We ran DFT-r2SCAN on an O atom (bonded to 2 Ga and 1 Zn; 3.58 Å from the defect) at interstitial H (charge -1; as H on metal; nearest metals Zn at 1.7 Å, Zn at 1.8 Å, Zn at 2.9 Å, In at 3.0 Å and Ga at 3.6 Å) in underdense amorphous InGaZnO4 of density 5.24 g/cm³ (remark: such values missed their lab check; a learned potential made the glass; usually not the lowest form at this charge; includes a lasting rearrangement of the glass) and found that its nuclear quadrupole coupling constant C_Q of ¹⁷O is 4.27 MHz and its η (EFG) is 0.60.